Calculated properties

1. ZrVMoGe2 [Pmc21, no. 26]: PBEsol longitudinal speed of sound in a polycrystal 6.111 km/s, transverse speed of sound in a polycrystal 3.414 km/s, elastic Debye temperature 450.3 K
2. Sc2CS [P63/mmc, no. 194], (11-20) facet, t_film = 6.8 Å: r2SCAN mean distance to the nearest neighbour 2.250 Å, distance between the film's outermost nuclei 5.712 Å, shortest distance between two atoms 2.115 Å
3. ScTi5Co6 [Immm, no. 71]: r2SCAN density of states within about 0.4 eV of the Fermi level 0.535 states/eV per atom, spin polarisation near the Fermi level 60.72 %, largest spin moment on one atom 1.382 μB
4. AuGaS2 [R-3m, no. 166], bromine replacing sulfur, Br doping level: 25%: HSE06 calculated widest gap near the Fermi level 0.816 eV, calculated gap between filled and empty levels 0.000 eV
5. ZnMoF6 [C2/m, no. 12]: rVV10 (remark: without LO-TO splitting) highest zone-center phonon frequency 588 cm-1
6. La6CuSe5 [C2/m, no. 12], (010) facet, t_film = 6.4 Å: PBEsol surface energy 0.99 J/m2
7. NbGeAs [P4/nmm, no. 129], neutral niobium on the germanium site, 24-atom supercell, elemental reference states: PBEsol formation energy 2.51 eV
8. zinc-blende GaN [F-43m]: DD-r2SCANH calculated widest gap near the Fermi level 3.329 eV, calculated gap between filled and empty levels 3.329 eV; vs experimental value: band gap 3.23 eV (zincblende, 298 K)
9. K4Ag3AuC8 [Fmmm, no. 69]: DD-RSH-CAM calculated band gap 4.93 eV
10. VW2GeSi5 [Fmm2], (100) surface, 6.8 Å film: PBEsol density of states within about 0.2 eV of the Fermi level 0.651 states/eV per atom, spin polarisation near the Fermi level -3.81 %, largest spin moment on one atom 1.252 μB
11. MgMnO2 [P21/m, no. 11], neutral oxygen self-interstitial, simulation box of 32 atoms: r2SCAN largest shift of a host atom 0.764 Å
12. Cu [C2/m], Pt substituting for Cu (site 1 of 2), 1 in 27: r2SCAN+rVV10 density of states within about 0.4 eV of the Fermi level 0.272 states/eV per atom
13. Nb2AlSb3 [P-4m2, no. 115], silicon replacing antimony (8-fold site), 1 of 24 replaced: SevenNet-0 (machine-learned potential) substitution energy -0.90 eV
14. Hf2TaS4Se2 [P-1, no. 2], chlorine replacing selenium, 1 of 8 replaced: HSE06+D3(BJ) density of states within about 0.4 eV of the Fermi level 0.198 states/eV per atom
15. Ba2Pd6SiP [R-3m, no. 166], neutral phosphorus self-interstitial, 30-atom supercell, elemental reference states: HSE06 (remark: doubtful: it includes the strain energy of another functional's geometry) formation energy 0.40 eV
16. Cs2NbSeCl5 [I4mm, no. 107], (100) facet, t_film = 3.6 Å: HSE12 (remark: doubtful: it includes the strain energy of another functional's geometry) surface energy 0.10 J/m2
17. Nb3Au2 [I4/mmm, no. 139], iron replacing gold, 1 of 10 replaced: PBEsol lattice constant a 3.356 Å, lattice constant c 15.15 Å, mean distance from the doped site to its 14 nearest neighbours 2.961 Å, change in volume per atom -1.111 %
18. thortveitite (Sc2Si2O7): LDA+U calculated widest gap near the Fermi level 4.262 eV, calculated gap between filled and empty levels 4.262 eV
19. SrGeF6 [R-3m], (11-20) surface, 7.1 Å film: LDA (remark: doubtful: it includes the strain energy of another functional's geometry) surface energy 0.31 J/m2
20. MgIn2GeO6 [R3]: r2SCAN lattice constant a 5.248 Å, lattice constant c 13.84 Å
21. Ca2FeWO6 [R3], Ta substituting for W, 1 in 4: r2SCAN lattice constant a 5.517 Å, lattice constant c 13.42 Å, mean distance from the doped site to its 6 nearest neighbours 1.985 Å, change in volume per atom 0.992 %
22. TiPt2, (010) slab, film thickness ~8 Å: PBEsol work function 4.60 eV
23. ZrRh8Sb2 [Immm, no. 71], (001) facet, t_film = 18.2 Å: r2SCAN surface energy 1.79 J/m2
24. Pt2Ni3Cu5 [P-6m2, no. 187], gold replacing platinum, Au doping level: 25%: optB86b-vdW density of states within about 0.4 eV of the Fermi level 0.967 states/eV per atom, largest spin moment on one atom 0.194 μB